When 1T-PtS2 is calculated with r2SCAN+rVV10, harmonic, the highest Γ phonon frequency (with NAC) is 344 cm-1.
When PbF2 (lead fluoride) [Fm-3m] is calculated with revPBE+D3, the highest Γ phonon frequency (with NAC) is 312 cm-1 and the ωLO(q → 0) is 312 cm-1. Experiment gives it a zone-centre LO phonon of 338 cm⁻¹ (fluorite, 298 K).
We ran PBE on rocksalt RbI [Fm-3m] and found that its highest Γ phonon frequency (with NAC) is 94.2 cm-1 and its ωLO(q → 0) is 94.2 cm-1. Experimentally, it has a zone-centre LO phonon of 103 cm⁻¹ (infrared reflectivity oscillator fit).
We ran AM05 on Si (remark: the same as without the splitting, since it has no polar mode) and found that its highest Γ phonon frequency (with NAC) is 509 cm-1. When it is measured, the zone-centre LO phonon is 525.6 cm⁻¹.
We ran PBE on rock-salt TmTe [Fm-3m] (4f electrons in the valence) (remark: the same as without the splitting, since it is a metal in PBE) and found that its highest Γ phonon frequency (with NAC) is 119 cm-1. In experiments on TmTe (Fm-3m), the zone-centre LO phonon is 146 cm⁻¹ (IR reflectivity).
When AlAs (aluminum arsenide) is calculated with PBE, the highest Γ phonon frequency (with NAC) is 381 cm-1 and the ωLO(q → 0) is 381 cm-1. Experimentally, it has a zone-centre LO phonon of 12.1 THz (cubic).
When cubic spinel CdCr2O4 is calculated with PBE+U, the highest Γ phonon frequency (with NAC) is 646 cm-1.
We ran RPBE on zircon-type ScPO4 [I41/amd] and found that its highest Γ phonon frequency (with NAC) is 1130 cm-1.
When beta-Ag2MoO4 is calculated with PBE0, the highest Γ phonon frequency (with NAC) is 918 cm-1.
When Ta3N5 (tantalum nitride) [Cmcm] is calculated with r2SCANh, the highest Γ phonon frequency (with NAC) is 975 cm-1.
When magnetite (Fe3O4) [Fd-3m] is calculated with BLYP (remark: the same as without the splitting, since it is a metal in BLYP), the highest Γ phonon frequency (with NAC) is 577 cm-1.
When delafossite CuInO2 [R-3m] is calculated with PBE+D3, the highest Γ phonon frequency (with NAC) is 686 cm-1.
We ran vdW-DF3-opt2 on Be [P63/mmc] (remark: the same as without the splitting, since it has no polar mode) and found that its highest Γ phonon frequency (with NAC) is 697 cm-1.
We ran r2SCAN+U, harmonic on pyrophanite (MnTiO3) [R-3] (remark: with Born charges and ε∞ in PBEsol+U) and found that its highest Γ phonon frequency (with NAC) is 729 cm-1.
When cubic BaF2 [Fm-3m] is calculated with HSE06, the highest Γ phonon frequency (with NAC) is 336 cm-1 and the ωLO(q → 0) is 336 cm-1. Measurements on BaF2 (Fm-3m) find a zone-centre LO phonon of 326 cm⁻¹ (fluorite, 298 K).
When tellurobismuthite (Bi2Te3) is calculated with RPBE (remark: it relaxed far from the starting structure), the highest Γ phonon frequency (with NAC) is 138 cm-1.